With r2SCAN+rVV10, we obtain for a loss peak (mostly the O-H stretch of hydrogen-bonded OH bonded to Si) in the infrared difference spectrum (after less before, reacting groups only, field normal to the surface, 20 cm-1 line width) of the step O-Hf(C5H5)2Cl* + H2O → O-Hf(C5H5)2(OH)* + HCl (earlier: HfCp2Cl2 binds at O-H and loses Cl as HCl) on (101) surface of α-cristobalite SiO$_{2}$ with 4.9 Q³ silanols/nm² (1.6 nm² cell) (remark: such values missed their lab check in r2SCAN+rVV10; the product may have lower forms) a ν̃_harm of 3558 cm⁻¹.